barium lead tin sulfide BaPbSn2S4 (space group C2/m, no. 12), (010) biaxial strain, ε = +1.5% by PBE → volume per atom 29 Å^3/atom
Zr2Ti3N5 (space group I4/mmm), +1.5% biaxial strain in the (001) plane by PBEsol → volume per atom 11 Å^3/atom